{"formula": "La₄MgZnSi₄", "sg": "#83", "xc": "r²SCAN+rVV10", "heat of formation [eV atom⁻¹]": -0.68}